Calculated properties

* ordered Cd₀.₆Zn₀.₄Te (010) (Cm, monoclinic), 4.5 Å film: HSE06 ionization energy 5.9 eV
* Mg₂Si (111) (Fm3̄m, cubic), 14.6 Å film: PBEsol ionization energy 3.3 eV
* ordered Mg₀.₅Zn₀.₅Te (110) (I4̄2d, tetragonal), 6.7 Å film: r2SCAN ionization energy 5.7 eV
* NiSr₂O₃Cl (100) (P4/nmm, tetragonal), 7.6 Å film: HSE06 ionization energy 5.8 eV
* Sn₂ZnBeAs₄ (100) (I4̄, tetragonal), 5.7 Å film: r2SCAN ionization energy 4.7 eV
* Sn3Ge4 (C2/m), (100) surface, 14.1 Å film, hydrogen-capped: r2SCAN ionization energy 4.4 eV
* vacancy-ordered double perovskite K2TiCl6 (Fm-3m), (111) surface, 5.6 Å film: r²SCAN+rVV10 ionization energy 7.2 eV
* Al₅P₂As₂Sb (112̄0) (R3m, rhombohedral), 6.0 Å film: TASK ionization energy 5.3 eV